Simulation summary

Fm-3m YN(100) on I-42d SiO2(100), fit 2; r²SCAN+rVV10; smallest cross-interface atomic separation 1.71 angstrom
hexagonal VB$_{2}$(10$\bar{1}$1)/tetragonal InGaP$_{2}$(100) [zincblende (110)] stack; r²SCAN+rVV10; smallest cross-interface atomic separation 1.92 angstrom; interfacial dipole energy 0.210 eV
cubic YSe(100)/rhombohedral AgScO$_{2}$(01$\bar{1}$2) stack; r²SCAN+rVV10; smallest cross-interface atomic separation 2.04 angstrom; interfacial dipole energy -0.472 eV
Fm-3m Au(111) on Pmn21 Cu2CdSiSe4(010); r²SCAN+rVV10; smallest cross-interface atomic separation 2.58 angstrom; interfacial dipole energy 0.559 eV
tetragonal NbRu(110)/hexagonal MoSe$_{2}$(0001) stack; r²SCAN+rVV10; smallest cross-interface atomic separation 2.59 angstrom; interfacial dipole energy -0.263 eV
orthorhombic FeAl$_{6}$(100)/tetragonal Ba$_{2}$ZrO$_{4}$(001) stack; r²SCAN+rVV10; smallest cross-interface atomic separation 1.82 angstrom; interfacial dipole energy 3.48 eV
rhombohedral Bi(01$\bar{1}$2)/wurtzite-derived Zn$_{2}$PN$_{3}$(100) stack; r²SCAN+rVV10; smallest cross-interface atomic separation 2.87 angstrom; interfacial dipole energy -0.298 eV
hexagonal Zn(10$\bar{1}$0)/monoclinic InTaO$_{4}$(010) stack; r²SCAN+rVV10; smallest cross-interface atomic separation 2.04 angstrom; interfacial dipole energy 0.0806 eV
P4/mmm TiAl(110) on P41212 TeO2(100); r²SCAN+rVV10; smallest cross-interface atomic separation 1.77 angstrom; interfacial dipole energy 0.136 eV
face-centered cubic Al(110)/orthorhombic BaCl$_{2}$(001) stack; r²SCAN+rVV10; smallest cross-interface atomic separation 2.43 angstrom; interfacial dipole energy 0.992 eV
tetragonal PaAs$_{2}$(001)/ReO3-type ScF$_{3}$(110) stack, lattice match 2; r²SCAN+rVV10; smallest cross-interface atomic separation 2.28 angstrom; interfacial dipole energy -1.58 eV
CuAu-type NbIr(101)/ilmenite-type CaSnO$_{3}$(0001) stack; r²SCAN+rVV10; smallest cross-interface atomic separation 2.32 angstrom; interfacial dipole energy 4.11 eV
hexagonal NbN(10$\bar{1}$2)/rhombohedral CuGaO$_{2}$(01$\bar{1}$2) stack; r²SCAN+rVV10; smallest cross-interface atomic separation 1.89 angstrom; interfacial dipole energy 0.310 eV
orthorhombic HfSi(210)/rhombohedral CaPtF$_{6}$(10$\bar{1}$1) stack; r²SCAN+rVV10; smallest cross-interface atomic separation 1.75 angstrom; interfacial dipole energy -1.60 eV
tetragonal WSi$_{2}$(110)/orthorhombic SrBi$_{2}$Ta$_{2}$O$_{9}$(100) stack; r²SCAN+rVV10; smallest cross-interface atomic separation 1.73 angstrom; interfacial dipole energy 0.789 eV
CsCl-type YAg(110)/cubic AlAs(110) stack; r²SCAN+rVV10; smallest cross-interface atomic separation 2.70 angstrom; interfacial dipole energy -0.949 eV
3C-Ag(111)/rhombohedral BiAlO$_{3}$(11$\bar{2}$0) stack; r²SCAN+rVV10; smallest cross-interface atomic separation 2.18 angstrom
B2 HoHg(111)/hexagonal BeO(10$\bar{1}$0) stack; r²SCAN+rVV10; smallest cross-interface atomic separation 2.32 angstrom; interfacial dipole energy -0.241 eV
fcc Cu(100)/normal spinel MgIn$_{2}$S$_{4}$(100) stack; r²SCAN+rVV10; smallest cross-interface atomic separation 2.24 angstrom; interfacial dipole energy -0.622 eV
antifluorite Ir$_{2}$P(100)/palmierite-type Ba$_{3}$V$_{2}$O$_{8}$(01$\bar{1}$2) stack, lattice match 2; r²SCAN+rVV10; smallest cross-interface atomic separation 2.05 angstrom; interfacial dipole energy 2.07 eV
Fm-3m Ca(111) on R-3m KLaTe2(10-14); r²SCAN+rVV10; smallest cross-interface atomic separation 3.20 angstrom; interfacial dipole energy 0.0412 eV
B2 TmTl(111)/stannite-type Cu$_{2}$CdGeTe$_{4}$(001) stack; r²SCAN+rVV10; smallest cross-interface atomic separation 2.61 angstrom; interfacial dipole energy -1.77 eV
orthorhombic IrSi(010)/tetragonal BaTiO$_{3}$(110) stack; r²SCAN+rVV10; smallest cross-interface atomic separation 1.67 angstrom; interfacial dipole energy 1.34 eV
B1 HoAs(100)/orthorhombic Sc$_{2}$Te$_{3}$(001) stack; r²SCAN+rVV10; smallest cross-interface atomic separation 3.03 angstrom; interfacial dipole energy -0.631 eV